Calculated properties

[DFT (r2SCAN)] YRhSb2 (P4/nmm): imaginary part of the interband dielectric function at 0.5 eV = 87, imaginary part of the interband dielectric function at 0.75 eV = 59, imaginary part of the interband dielectric function at 1 eV = 46, imaginary part of the interband dielectric function at 1.25 eV = 27, imaginary part of the interband dielectric function at 1.5 eV = 19, imaginary part of the interband dielectric function at 2 eV = 12
[DFT (r2SCAN)] tetragonal Ni₂IrGa (P4/mmm): imaginary part of the interband dielectric function at 3 eV = 14, imaginary part of the interband dielectric function at 5 eV = 6.8
[DFT (r2SCAN)] hexagonal Zr₉W₄B (P6₃/mmc): imaginary part of the interband dielectric function at 0.5 eV = 87, imaginary part of the interband dielectric function at 0.75 eV = 61, imaginary part of the interband dielectric function at 1 eV = 42, imaginary part of the interband dielectric function at 1.25 eV = 39, imaginary part of the interband dielectric function at 1.5 eV = 32, imaginary part of the interband dielectric function at 2 eV = 27
[DFT (r2SCAN)] tetragonal Sr₂Pt₄Zn₃Sn (P4̄m2): imaginary part of the interband dielectric function at 3 eV = 7.9, imaginary part of the interband dielectric function at 5 eV = 5.7